Computed values

According to r2SCAN meta-GGA, a sheet of CrSeI in P21/m (2 layers) has a net magnetic moment of 1.0 μB/atom.
At the r2SCAN meta-GGA level, the (0001) surface of TaCo2Ni in R-3m (12.3 Å film) shows a net magnetic moment of 0.3 μB/atom.
According to r2SCAN meta-GGA, the (001) surface of CoPd2Ni5 in Immm (22.5 Å film) has a net magnetic moment of 0.8 μB/atom.
At the DFT (PBEsol) level, orthorhombic Cs2MnSnTe4(0 0 1) in Fddd, #70 (6.3 Å thin film) shows a net magnetic moment of 0.6 μB/atom.
According to DFT (PBEsol), the (110) surface of MnAl in Pm-3m (14.4 Å film) has a net magnetic moment of 1.1 μB/atom.
According to r²SCAN+rVV10, trigonal BiCl6CoRb(11-20) in P312, #149 (10.0 Å thin film) has a net magnetic moment of 0.3 μB/atom.
At the HSE06 hybrid DFT level, an isolated sheet of rhombohedral Ag2Br6Cr in R-3, #148 (2L) (remark: doubtful: the run may have ended in a false, metastable or unconverged electronic or spin state) shows a net magnetic moment of 0.2 μB/atom.
According to DFT-LDA, tetragonal CrNiP2Sr(1 0 0) in I-4m2, #119 (11.4 Å thin film) has a net magnetic moment of 0.2 μB/atom.
According to r²SCAN+rVV10, monoclinic BaCo4O6Sr in C2/m, #12 has a net magnetic moment of 0.3 μB/atom.
At the LDA (VWN) level, tetragonal MnRuTa2(1 1 0) in P4/mmm, #123 (8.7 Å thin film) shows a net magnetic moment of 0.0 μB/atom.
At the r2SCAN meta-GGA level, tetragonal Co4In5Ni(1 1 0) in P4/mmm, #123 (4.4 Å thin film) shows a net magnetic moment of 0.8 μB/atom.
According to r2SCAN meta-GGA, orthorhombic CoPd2(0 0 1) in Immm, #71 (12.1 Å thin film) has a net magnetic moment of 0.9 μB/atom.